{"formula": "PtSO4 (platinum(II) sulfate)", "sg": "Cmcm", "xc": "HSE06", "volume [Å³ per atom]": 11.5}